First-principles data

| Formula | Case | Method | Remark | Si 2p ΔBE due to the defect (initial state, single atom, r = 3.3 Å from the defect centre) [eV] | Defect-induced O 1s XPS binding energy shift in the initial-state approximation for the one atom of the lower-valued of 2 types located 3.3 Å from the center of the defect [eV] | Initial-state ΔBE(O 1s) due to the defect (single atom, higher ΔBE of 2 site types 3.3 Å from defect center) [eV] | Defect-induced O 1s XPS binding energy shift in the initial-state approximation for the one atom of the lower-valued of 2 types located 3.4 Å from the center of the defect [eV] | Initial-state ΔBE(O 1s) due to the defect (single atom, higher ΔBE of 2 site types 3.4 Å from defect center) [eV] | O 1s ΔBE due to the defect (initial state, single atom, r = 3.5 Å from the defect centre) [eV] |
|---|---|---|---|---|---|---|---|---|---|
| SiO2 on Si(111) | interstitial H (charge +1; 1.2 Å into the amorphous SiO2 from the interface; nearest its centre are H at 0.0 Å, O at 1.0 Å and Si at 2.3 Å) in a stack | PBEsol on HSE06 geometries | atoms' shifts narrowly missed their lab check; one small model of the interface; a lower structure may be missing | 0.46 | 0.44 | 0.99 | 0.57 | 1.03 | 0.49 |